1. the gas-phase reaction GeCl3(NHEt) → GeHCl3 + HN=CHMe: transition-state theory on CCSD(T)//PBE0-D3(BJ) (remark: not checked against measurements) log10 k∞ (s⁻¹) at 200 °C -19.5, log10 k∞ (s⁻¹) at 300 °C -13.8, log10 k∞ (s⁻¹) at 400 °C -9.8
2. parallel bilayer of HfS2 sliding from AbC AbC to AbC BcA stacking, sites lettered from the bottom, anions in capitals: optB86b-vdW (remark: not checked against measurements; sensitive to the choice of valence shells) interlayer binding energy (in AbC AbC stacking) 21.94 meV/Å², sliding barrier (out of AbC AbC stacking) 28.06 meV per unit cell, sliding barrier per area (out of AbC AbC stacking) 2.483 meV/Å², sliding barrier (out of AbC BcA stacking) 3.14 meV per unit cell, peak interlayer shear stress (out of AbC AbC stacking) 472 MPa
3. amorphous HfO2 with 6.7×10¹⁴ OH/cm², reaction O-[C3H9Si]* + MoCl5 → O-MoCl4* + [C3H9Si]Cl at a full inhibitor layer of (dimethylamino)trimethylsilane (bound by SiMe3(NMe2) + H* → SiC3H9* + C2H7N; 2.5 per nm²), 1.19 nm² cell, gas at 10 Pa: transition-state theory on r²SCAN+rVV10 (remark: not checked against measurements; an unconfirmed saddle; one patch of a glass that a learned potential made; other bonds change too; with estimated vibrations) log₁₀ of the Arrhenius prefactor for the surface reaction starting from the adsorbed state, in s⁻¹, at 400 °C 10.7, log10 of the first-order rate constant for reaction of the adsorbed species, in s⁻¹, at 400 °C 0.0
4. amorphous SiO2 with 4.1 OH per nm², N atom (bonded to 2 C and Zr, and to Si of the surface) of intact adsorbed Zr(NMe2)4, coverage 0.69 per nm²: PBEsol ΔSCF on r²SCAN+rVV10 geometries (remark: not checked against measurements; one small patch, and a learned potential made the glass; the surface is metastable, as it has a lower form; at best metastable, as a reacted form is lower) core-level shift (CLS) of N 1s relative to N with 2 C and one Zr as bonded neighbours in the isolated Zr(NMe2)4 molecule 0.84 eV